{"formula": "HfNi2Si2", "sg": "I4/mmm, tetragonal", "case": "at a pressure of 20 GPa", "xc": "HSE", "average volume per atom [Å^3/atom]": 12}
{"formula": "TaPt", "sg": "P4/mmm, tetragonal", "xc": "HSE", "bulk elastic modulus [GPa]": 269}
{"formula": "InAl2B2As5", "sg": "R3m", "case": "+3.38% shear strain between [11-20] and [0001]", "xc": "GGA-PBEsol", "lowest zone-centre optic mode frequency (negative when imaginary) [cm^-1]": 32.85}
{"formula": "β-TiBr3", "sg": "P63/mcm", "case": "at 2 GPa", "xc": "LDA", "magnetic moment [μ_B/atom]": 0.0}
{"formula": "BaZrCu", "sg": "P4/nmm, tetragonal", "xc": "r²SCAN", "intrinsic resistivity at 300 K [μΩ cm]": 114}
{"formula": "LaMo5", "sg": "P4/mmm, tetragonal", "xc": "LDA", "DOS near EF (about ±0.4 eV) [states/eV per atom]": 1.020}
{"formula": "TaMo2VSi4", "sg": "Pmm2", "xc": "HSEsol+SOC", "DOS near EF (about ±0.2 eV) [states/eV per atom]": 0.388}
{"formula": "Ba3PdO4", "sg": "I4/mmm", "xc": "GGA-PBEsol", "remark": "without LO-TO splitting", "ω_max(Γ) [cm^-1]": 593}
{"formula": "BaAgGaGe2", "sg": "I-4m2", "xc": "r²SCAN", "average volume per atom [Å^3/atom]": 23}
{"formula": "MoGaOBr4", "sg": "C2", "xc": "rVV10", "largest single-site spin moment (m_max) [μ_B]": 0.463}
{"formula": "LaAu2Zn2", "sg": "I4/mmm, tetragonal", "case": "+1.5% [001] uniaxial strain, lateral dimensions fixed", "xc": "r2SCAN+SOC", "DOS near EF (about ±0.2 eV) [states/eV per atom]": 0.568}
{"formula": "Na2N3Br", "sg": "P4/mbm", "xc": "optB88-vdW", "calculated lowest direct band-gap energy E_dir [eV]": 3.058}
{"formula": "Pb2Si3C4Ge", "sg": "I-4m2", "xc": "LDA", "DOS near EF (about ±0.2 eV) [states/eV per atom]": 0.109}
{"formula": "In2Ga2As3Sb", "sg": "P3m1, trigonal", "case": "+1.6% [1-100] uniaxial strain, lateral dimensions fixed", "xc": "PBEsol+D3(BJ)", "calculated energy band gap [eV]": 0.0}
{"formula": "Cs2KRbS2", "sg": "P-4m2", "xc": "HSE03+SOC", "lowest zone-centre optic mode frequency (negative when imaginary) [cm^-1]": 38.19}
{"formula": "YRhAuCu", "sg": "Pmmm", "xc": "MACE-MPA-0 (machine-learned potential)", "bulk elastic modulus [GPa]": 127}